Relaxed structures from a DFT study of Pd on Pt's site at the top of the slip by 1/6[11-2] on (111) in Pt (Fm-3m)

They can include metastable forms and reference structures, such as a clean host or a free molecule. Learned potentials proposed many of the starting structures, and made any amorphous part.

A guest at one site (PdPt119), relaxed in r2SCAN with the slip held:
120
Lattice="8.3613 -4.8274 0 0 9.6548 0 -0.1672 1.5126 22.8473" pbc="T T T"
Pt 5.574 -1.609 1.093
Pt 1.394 0.805 1.094
Pt 4.18 0.805 1.094
Pt 6.968 0.805 1.093
Pt 0 3.219 1.095
Pt 2.787 3.218 1.094
Pt 5.575 3.219 1.095
Pt 1.393 5.632 1.093
Pt 4.181 5.632 1.093
Pt 6.968 5.632 1.093
Pt 0 8.046 1.093
Pt 2.787 8.045 1.094
Pt 4.18 -0.804 3.37
Pt 6.969 -0.805 3.369
Pt 0.001 1.609 3.37
Pt 2.787 1.609 3.373
Pt 5.573 1.609 3.37
Pt 1.394 4.022 3.37
Pt 4.18 4.022 3.37
Pt 6.966 4.022 3.369
Pt 0 6.436 3.37
Pt 2.787 6.438 3.369
Pt 5.574 6.436 3.37
Pt 1.394 8.851 3.37
Pt 6.969 -2.415 5.643
Pt 2.787 0.001 5.648
Pt 5.578 -0.002 5.638
Pt 1.395 2.413 5.648
Pt 4.179 2.413 5.648
Pt 6.966 2.413 5.643
Pt 0.001 4.827 5.644
Pt 2.787 4.832 5.638
Pt 5.573 4.827 5.643
Pt 1.393 7.243 5.643
Pt 4.181 7.243 5.643
Pt -0.003 9.653 5.637
Pt 5.572 -1.607 7.91
Pt 1.396 0.806 7.917
Pt 4.178 0.806 7.918
Pt 6.965 0.805 7.91
Pt 0.003 3.217 7.915
Pt 2.787 3.215 7.918
Pt 5.571 3.217 7.915
Pt 1.395 5.629 7.91
Pt 4.18 5.629 7.91
Pt 6.97 5.633 7.909
Pt 0.002 8.047 7.91
Pt 2.787 8.049 7.915
Pt 4.181 -0.803 10.212
Pt 6.969 -0.805 10.208
Pt -0.002 1.608 10.208
Pd 2.785 1.608 10.218
Pt 5.576 1.608 10.209
Pt 1.395 4.022 10.212
Pt 4.18 4.025 10.21
Pt 6.967 4.023 10.207
Pt 0.001 6.436 10.207
Pt 2.788 6.437 10.209
Pt 5.574 6.438 10.208
Pt 1.392 8.849 10.208
Pt 5.404 -1.707 12.546
Pt 8.197 -1.708 12.543
Pt 1.231 0.71 12.537
Pt 4.02 0.705 12.547
Pt 6.798 0.708 12.546
Pt 2.62 3.128 12.547
Pt 5.402 3.119 12.541
Pt 8.194 3.123 12.544
Pt 1.223 5.534 12.546
Pt 4.012 5.533 12.546
Pt 6.802 5.535 12.544
Pt 2.619 7.953 12.543
Pt 8.195 -3.314 14.844
Pt 4.012 -0.903 14.848
Pt 6.8 -0.901 14.844
Pt 2.62 1.513 14.838
Pt 5.407 1.514 14.847
Pt 8.194 1.514 14.845
Pt 1.224 3.926 14.848
Pt 4.015 3.926 14.847
Pt 6.801 3.927 14.843
Pt 2.619 6.339 14.844
Pt 5.408 6.339 14.846
Pt 1.227 8.754 14.844
Pt 6.801 -2.51 17.114
Pt 2.62 -0.096 17.113
Pt 5.407 -0.097 17.115
Pt 8.193 -0.096 17.115
Pt 1.227 2.317 17.113
Pt 4.012 2.316 17.114
Pt 6.801 2.318 17.114
Pt 2.62 4.731 17.115
Pt 5.408 4.731 17.114
Pt 8.195 4.731 17.113
Pt 1.227 7.145 17.114
Pt 4.013 7.144 17.115
Pt 5.407 -1.706 19.387
Pt 8.194 -1.706 19.387
Pt 1.226 0.708 19.387
Pt 4.013 0.708 19.387
Pt 6.801 0.708 19.387
Pt 2.62 3.122 19.387
Pt 5.407 3.122 19.387
Pt 8.194 3.122 19.386
Pt 1.226 5.535 19.388
Pt 4.013 5.536 19.387
Pt 6.801 5.535 19.386
Pt 2.62 7.949 19.387
Pt 8.194 -3.315 21.663
Pt 4.013 -0.901 21.663
Pt 6.801 -0.901 21.663
Pt 2.62 1.512 21.664
Pt 5.407 1.512 21.663
Pt 8.194 1.513 21.663
Pt 1.226 3.926 21.664
Pt 4.014 3.926 21.664
Pt 6.8 3.926 21.663
Pt 2.62 6.34 21.664
Pt 5.407 6.34 21.663
Pt 1.226 8.754 21.663

A guest at one site (PdPt119), relaxed in r2SCAN with the slip held:
120
Lattice="8.3613 -4.8274 0 0 9.6548 0 -0.1672 1.5126 22.8473" pbc="T T T"
Pt 5.575 -1.61 1.094
Pt 1.394 0.805 1.096
Pt 4.18 0.805 1.094
Pt 6.968 0.805 1.094
Pt 0 3.218 1.094
Pt 2.787 3.218 1.094
Pt 5.573 3.218 1.094
Pt 1.394 5.633 1.094
Pt 4.181 5.632 1.094
Pt 6.968 5.632 1.094
Pt 0.001 8.046 1.094
Pt 2.787 8.046 1.094
Pt 4.185 -0.807 3.365
Pt 6.969 -0.805 3.371
Pt 0.001 1.609 3.374
Pt 2.786 1.609 3.374
Pt 5.573 1.608 3.371
Pt 1.394 4.027 3.365
Pt 4.179 4.022 3.371
Pt 6.964 4.021 3.366
Pt 0 6.438 3.372
Pt 2.787 6.438 3.371
Pt 5.575 6.435 3.372
Pt 1.394 8.851 3.374
Pt 6.971 -2.415 5.647
Pt 2.786 0.001 5.645
Pt 5.572 0.001 5.643
Pt 1.394 2.412 5.645
Pt 4.178 2.412 5.646
Pt 6.97 2.416 5.643
Pt 0.001 4.825 5.643
Pt 2.786 4.825 5.643
Pt 5.577 4.828 5.643
Pt 1.393 7.244 5.646
Pt 4.179 7.243 5.643
Pt 0.002 9.656 5.646
Pt 5.574 -1.609 7.909
Pd 1.394 0.805 7.913
Pt 4.177 0.804 7.91
Pt 6.968 0.805 7.909
Pt 0.002 3.215 7.91
Pt 2.785 3.215 7.91
Pt 5.574 3.218 7.909
Pt 1.393 5.632 7.909
Pt 4.18 5.632 7.909
Pt 6.971 5.632 7.91
Pt 0.002 8.049 7.91
Pt 2.785 8.049 7.91
Pt 4.177 -0.802 10.205
Pt 6.969 -0.806 10.207
Pt -0.002 1.609 10.207
Pt 2.79 1.611 10.207
Pt 5.574 1.609 10.207
Pt 1.393 4.018 10.205
Pt 4.18 4.023 10.207
Pt 6.971 4.025 10.204
Pt 0 6.438 10.207
Pt 2.787 6.438 10.207
Pt 5.575 6.436 10.207
Pt 1.392 8.848 10.207
Pt 5.407 -1.706 12.543
Pt 8.195 -1.704 12.548
Pt 1.226 0.708 12.54
Pt 4.013 0.707 12.546
Pt 6.8 0.708 12.545
Pt 2.619 3.122 12.546
Pt 5.407 3.122 12.544
Pt 8.193 3.121 12.547
Pt 1.226 5.535 12.544
Pt 4.013 5.535 12.545
Pt 6.8 5.535 12.546
Pt 2.621 7.948 12.548
Pt 8.195 -3.315 14.845
Pt 4.014 -0.901 14.847
Pt 6.801 -0.902 14.845
Pt 2.619 1.512 14.846
Pt 5.406 1.512 14.845
Pt 8.194 1.513 14.846
Pt 1.226 3.927 14.847
Pt 4.013 3.926 14.846
Pt 6.8 3.926 14.846
Pt 2.62 6.341 14.845
Pt 5.407 6.34 14.845
Pt 1.226 8.755 14.845
Pt 6.801 -2.51 17.115
Pt 2.62 -0.096 17.115
Pt 5.407 -0.097 17.115
Pt 8.194 -0.097 17.115
Pt 1.226 2.317 17.115
Pt 4.013 2.317 17.115
Pt 6.8 2.317 17.115
Pt 2.62 4.731 17.115
Pt 5.407 4.731 17.115
Pt 8.194 4.731 17.115
Pt 1.226 7.145 17.115
Pt 4.014 7.144 17.115
Pt 5.407 -1.706 19.387
Pt 8.194 -1.706 19.388
Pt 1.226 0.708 19.388
Pt 4.013 0.708 19.387
Pt 6.801 0.708 19.387
Pt 2.62 3.122 19.388
Pt 5.407 3.122 19.387
Pt 8.194 3.122 19.387
Pt 1.226 5.535 19.387
Pt 4.013 5.535 19.387
Pt 6.801 5.535 19.388
Pt 2.62 7.949 19.387
Pt 8.194 -3.315 21.664
Pt 4.013 -0.901 21.663
Pt 6.8 -0.901 21.665
Pt 2.62 1.513 21.664
Pt 5.407 1.513 21.663
Pt 8.194 1.513 21.663
Pt 1.226 3.926 21.664
Pt 4.014 3.927 21.665
Pt 6.801 3.926 21.663
Pt 2.62 6.34 21.663
Pt 5.407 6.34 21.663
Pt 1.226 8.753 21.665

A guest at one site (PdPt119), relaxed in r2SCAN with the slip held:
120
Lattice="8.3613 -4.8274 0 0 9.6548 0 -0.1672 1.5126 22.8473" pbc="T T T"
Pt 5.576 -1.611 1.096
Pt 1.394 0.805 1.098
Pt 4.185 0.802 1.089
Pt 6.97 0.804 1.096
Pt 0.001 3.218 1.098
Pt 2.786 3.218 1.098
Pt 5.572 3.217 1.096
Pt 1.394 5.637 1.089
Pt 4.179 5.631 1.096
Pt 6.963 5.629 1.089
Pt -0.001 8.048 1.096
Pt 2.788 8.048 1.096
Pt 4.179 -0.803 3.371
Pt 6.971 -0.806 3.374
Pt 0.001 1.61 3.371
Pt 2.787 1.61 3.371
Pt 5.572 1.61 3.371
Pt 1.394 4.022 3.371
Pt 4.178 4.021 3.374
Pt 6.969 4.024 3.371
Pt 0.001 6.434 3.371
Pt 2.787 6.434 3.371
Pt 5.576 6.437 3.371
Pt 1.394 8.854 3.374
Pt 6.972 -2.414 5.641
Pt 2.785 0.004 5.641
Pt 5.574 0 5.641
Pd 1.394 2.414 5.638
Pt 4.177 2.414 5.641
Pt 6.968 2.413 5.642
Pt 0.002 4.824 5.641
Pt 2.785 4.824 5.641
Pt 5.574 4.827 5.642
Pt 1.393 7.241 5.641
Pt 4.18 7.241 5.641
Pt 0.002 9.658 5.641
Pt 5.577 -1.61 7.908
Pt 1.393 0.807 7.906
Pt 4.178 0.806 7.904
Pt 6.97 0.803 7.908
Pt 0.002 3.217 7.906
Pt 2.785 3.217 7.906
Pt 5.572 3.217 7.908
Pt 1.394 5.629 7.904
Pt 4.179 5.63 7.908
Pt 6.971 5.634 7.904
Pt 0.001 8.048 7.908
Pt 2.787 8.048 7.908
Pt 4.179 -0.804 10.207
Pt 6.963 -0.801 10.213
Pt 0.001 1.61 10.204
Pt 2.786 1.61 10.204
Pt 5.573 1.611 10.207
Pt 1.393 4.021 10.204
Pt 4.185 4.026 10.214
Pt 6.97 4.024 10.207
Pt 0 6.434 10.207
Pt 2.788 6.434 10.207
Pt 5.576 6.438 10.207
Pt 1.394 8.844 10.214
Pt 5.407 -1.706 12.547
Pt 8.195 -1.706 12.545
Pt 1.226 0.709 12.545
Pt 4.013 0.708 12.545
Pt 6.8 0.708 12.547
Pt 2.62 3.122 12.545
Pt 5.407 3.122 12.547
Pt 8.194 3.122 12.547
Pt 1.226 5.535 12.546
Pt 4.014 5.536 12.548
Pt 6.801 5.536 12.546
Pt 2.619 7.949 12.547
Pt 8.194 -3.315 14.847
Pt 4.013 -0.901 14.846
Pt 6.801 -0.901 14.847
Pt 2.62 1.513 14.846
Pt 5.407 1.513 14.846
Pt 8.194 1.512 14.847
Pt 1.226 3.926 14.846
Pt 4.013 3.926 14.847
Pt 6.801 3.926 14.847
Pt 2.62 6.34 14.847
Pt 5.407 6.34 14.847
Pt 1.226 8.754 14.847
Pt 6.801 -2.51 17.116
Pt 2.62 -0.096 17.115
Pt 5.407 -0.096 17.115
Pt 8.194 -0.096 17.116
Pt 1.226 2.317 17.116
Pt 4.013 2.317 17.115
Pt 6.8 2.317 17.116
Pt 2.62 4.731 17.116
Pt 5.407 4.731 17.115
Pt 8.194 4.731 17.115
Pt 1.226 7.144 17.115
Pt 4.013 7.144 17.116
Pt 5.407 -1.705 19.388
Pt 8.194 -1.706 19.388
Pt 1.226 0.707 19.389
Pt 4.013 0.708 19.388
Pt 6.8 0.708 19.389
Pt 2.62 3.122 19.388
Pt 5.407 3.122 19.388
Pt 8.194 3.122 19.388
Pt 1.226 5.535 19.388
Pt 4.014 5.536 19.389
Pt 6.801 5.535 19.388
Pt 2.62 7.949 19.388
Pt 8.195 -3.314 21.664
Pt 4.013 -0.901 21.665
Pt 6.801 -0.901 21.664
Pt 2.619 1.513 21.664
Pt 5.408 1.512 21.664
Pt 8.194 1.512 21.664
Pt 1.226 3.926 21.666
Pt 4.013 3.926 21.664
Pt 6.8 3.926 21.665
Pt 2.62 6.339 21.664
Pt 5.406 6.339 21.664
Pt 1.226 8.755 21.664

A guest at one site (PdPt119), relaxed in r2SCAN with the slip held:
120
Lattice="8.3613 -4.8274 0 0 9.6548 0 -0.1672 1.5126 22.8473" pbc="T T T"
Pt 5.573 -1.608 1.095
Pt 1.395 0.805 1.096
Pt 4.18 0.805 1.096
Pt 6.966 0.805 1.095
Pt 0.003 3.217 1.098
Pt 2.787 3.217 1.096
Pt 5.571 3.217 1.098
Pt 1.394 5.63 1.095
Pt 4.18 5.63 1.095
Pt 6.97 5.633 1.095
Pt 0.002 8.047 1.095
Pt 2.787 8.049 1.098
Pt 4.179 -0.802 3.369
Pt 6.968 -0.804 3.369
Pt 0.004 1.609 3.369
Pd 2.787 1.609 3.368
Pt 5.57 1.609 3.369
Pt 1.395 4.02 3.369
Pt 4.179 4.02 3.369
Pt 6.968 4.023 3.369
Pt 0 6.437 3.369
Pt 2.787 6.437 3.369
Pt 5.574 6.437 3.369
Pt 1.395 8.853 3.369
Pt 6.97 -2.414 5.639
Pt 2.787 0.002 5.638
Pt 5.572 0.002 5.636
Pt 1.395 2.413 5.638
Pt 4.179 2.413 5.638
Pt 6.965 2.413 5.639
Pt 0.002 4.826 5.639
Pt 2.787 4.824 5.636
Pt 5.572 4.826 5.639
Pt 1.394 7.243 5.639
Pt 4.18 7.243 5.639
Pt 0.003 9.656 5.636
Pt 5.573 -1.608 7.907
Pt 1.394 0.805 7.905
Pt 4.18 0.805 7.905
Pt 6.966 0.806 7.907
Pt -0.004 3.22 7.913
Pt 2.787 3.217 7.905
Pt 5.578 3.221 7.913
Pt 1.393 5.63 7.907
Pt 4.181 5.63 7.907
Pt 6.969 5.633 7.907
Pt 0.002 8.046 7.907
Pt 2.787 8.041 7.913
Pt 4.181 -0.804 10.209
Pt 6.968 -0.804 10.209
Pt 0 1.609 10.209
Pt 2.787 1.609 10.207
Pt 5.574 1.609 10.209
Pt 1.394 4.023 10.209
Pt 4.18 4.023 10.209
Pt 6.967 4.023 10.209
Pt 0 6.436 10.208
Pt 2.788 6.437 10.209
Pt 5.574 6.437 10.208
Pt 1.393 8.851 10.209
Pt 5.408 -1.706 12.547
Pt 8.194 -1.706 12.547
Pt 1.226 0.708 12.547
Pt 4.013 0.708 12.547
Pt 6.801 0.708 12.546
Pt 2.62 3.122 12.547
Pt 5.407 3.122 12.547
Pt 8.194 3.122 12.546
Pt 1.227 5.536 12.547
Pt 4.013 5.536 12.546
Pt 6.8 5.535 12.546
Pt 2.62 7.949 12.547
Pt 8.194 -3.315 14.847
Pt 4.013 -0.901 14.847
Pt 6.801 -0.901 14.847
Pt 2.62 1.512 14.848
Pt 5.407 1.512 14.847
Pt 8.194 1.513 14.846
Pt 1.226 3.926 14.848
Pt 4.013 3.926 14.848
Pt 6.8 3.926 14.847
Pt 2.62 6.34 14.847
Pt 5.407 6.34 14.847
Pt 1.226 8.754 14.847
Pt 6.8 -2.51 17.116
Pt 2.62 -0.097 17.117
Pt 5.407 -0.097 17.116
Pt 8.194 -0.096 17.117
Pt 1.226 2.317 17.116
Pt 4.013 2.317 17.116
Pt 6.801 2.317 17.116
Pt 2.62 4.731 17.116
Pt 5.407 4.731 17.117
Pt 8.194 4.731 17.116
Pt 1.226 7.145 17.116
Pt 4.014 7.144 17.116
Pt 5.407 -1.706 19.389
Pt 8.194 -1.706 19.389
Pt 1.227 0.709 19.389
Pt 4.013 0.709 19.389
Pt 6.801 0.708 19.388
Pt 2.62 3.122 19.39
Pt 5.407 3.122 19.389
Pt 8.194 3.122 19.389
Pt 1.226 5.535 19.389
Pt 4.013 5.535 19.389
Pt 6.8 5.535 19.388
Pt 2.62 7.95 19.388
Pt 8.19 -3.317 21.66
Pt 4.014 -0.899 21.666
Pt 6.802 -0.902 21.666
Pt 2.62 1.513 21.668
Pt 5.411 1.51 21.66
Pt 8.196 1.512 21.666
Pt 1.227 3.926 21.668
Pt 4.013 3.926 21.668
Pt 6.799 3.925 21.666
Pt 2.62 6.345 21.66
Pt 5.405 6.339 21.666
Pt 1.226 8.755 21.666

A guest at one site (PdPt119), relaxed in r2SCAN with the slip held:
120
Lattice="8.3613 -4.8274 0 0 9.6548 0 -0.1672 1.5126 22.8473" pbc="T T T"
Pt 5.574 -1.609 1.093
Pd 1.394 0.805 1.093
Pt 4.177 0.805 1.093
Pt 6.968 0.804 1.093
Pt 0.002 3.215 1.093
Pt 2.785 3.215 1.093
Pt 5.574 3.218 1.093
Pt 1.394 5.632 1.093
Pt 4.181 5.632 1.093
Pt 6.971 5.632 1.093
Pt 0.002 8.049 1.093
Pt 2.785 8.049 1.093
Pt 4.178 -0.803 3.364
Pt 6.969 -0.806 3.367
Pt 0.001 1.608 3.366
Pt 2.786 1.608 3.366
Pt 5.572 1.609 3.367
Pt 1.394 4.019 3.364
Pt 4.179 4.021 3.367
Pt 6.971 4.024 3.364
Pt 0 6.439 3.367
Pt 2.787 6.439 3.367
Pt 5.576 6.436 3.367
Pt 1.394 8.852 3.366
Pt 6.964 -2.411 5.644
Pt 2.786 0 5.636
Pt 5.573 0.001 5.638
Pt 1.394 2.413 5.636
Pt 4.184 2.416 5.644
Pt 6.969 2.414 5.638
Pt 0 4.826 5.638
Pt 2.787 4.826 5.638
Pt 5.576 4.829 5.638
Pt 1.394 7.236 5.644
Pt 4.179 7.242 5.638
Pt 0.001 9.655 5.637
Pt 5.574 -1.609 7.909
Pt 1.394 0.805 7.907
Pt 4.18 0.804 7.908
Pt 6.968 0.805 7.908
Pt 0 3.218 7.909
Pt 2.787 3.218 7.909
Pt 5.575 3.219 7.909
Pt 1.394 5.631 7.909
Pt 4.181 5.632 7.908
Pt 6.968 5.632 7.908
Pt 0 8.046 7.909
Pt 2.787 8.046 7.909
Pt 4.181 -0.805 10.208
Pt 6.968 -0.805 10.209
Pt 0 1.609 10.209
Pt 2.787 1.609 10.209
Pt 5.574 1.609 10.209
Pt 1.394 4.024 10.208
Pt 4.181 4.023 10.209
Pt 6.967 4.022 10.208
Pt 0 6.437 10.209
Pt 2.787 6.437 10.209
Pt 5.574 6.436 10.209
Pt 1.393 8.85 10.209
Pt 5.407 -1.706 12.547
Pt 8.194 -1.706 12.548
Pt 1.226 0.708 12.548
Pt 4.013 0.708 12.547
Pt 6.8 0.708 12.547
Pt 2.62 3.122 12.548
Pt 5.407 3.122 12.547
Pt 8.194 3.122 12.547
Pt 1.226 5.535 12.547
Pt 4.013 5.535 12.548
Pt 6.801 5.535 12.547
Pt 2.62 7.949 12.547
Pt 8.194 -3.315 14.848
Pt 4.013 -0.901 14.847
Pt 6.8 -0.901 14.848
Pt 2.62 1.512 14.848
Pt 5.407 1.513 14.847
Pt 8.194 1.513 14.847
Pt 1.226 3.926 14.848
Pt 4.014 3.926 14.848
Pt 6.801 3.926 14.847
Pt 2.62 6.34 14.847
Pt 5.407 6.34 14.847
Pt 1.226 8.753 14.848
Pt 6.801 -2.51 17.117
Pt 2.619 -0.096 17.116
Pt 5.408 -0.097 17.116
Pt 8.194 -0.097 17.117
Pt 1.226 2.317 17.118
Pt 4.013 2.317 17.117
Pt 6.801 2.317 17.117
Pt 2.62 4.73 17.116
Pt 5.406 4.73 17.116
Pt 8.195 4.731 17.117
Pt 1.226 7.145 17.116
Pt 4.013 7.145 17.117
Pt 5.408 -1.707 19.39
Pt 8.195 -1.706 19.392
Pt 1.226 0.709 19.392
Pt 4.017 0.706 19.384
Pt 6.802 0.707 19.39
Pt 2.619 3.121 19.392
Pt 5.406 3.121 19.39
Pt 8.194 3.123 19.39
Pt 1.226 5.54 19.384
Pt 4.012 5.535 19.39
Pt 6.797 5.533 19.384
Pt 2.62 7.951 19.39
Pt 8.195 -3.314 21.667
Pt 4.012 -0.9 21.666
Pt 6.804 -0.903 21.669
Pt 2.619 1.513 21.667
Pt 5.405 1.513 21.665
Pt 8.195 1.511 21.666
Pt 1.226 3.925 21.666
Pt 4.01 3.925 21.669
Pt 6.802 3.928 21.666
Pt 2.619 6.338 21.666
Pt 5.409 6.341 21.665
Pt 1.226 8.757 21.668
